Task: estimate the ωB97M-V//ωB97X-D3(BJ) result for the gas-phase protolysis HfCl4 + CH3SH → Hf(CH3S)Cl3 + HCl (remark: this method missed its lab check on transition metals' reaction enthalpies).
Answer: reaction enthalpy at 298 K 65.7 kJ/mol, Gibbs energy of reaction at 100 °C and 1 bar 68.0 kJ/mol, Gibbs energy of reaction at 200 °C and 1 bar 68.9 kJ/mol, Gibbs energy of reaction at 300 °C and 1 bar 69.6 kJ/mol and Gibbs energy of reaction at 400 °C and 1 bar 70.4 kJ/mol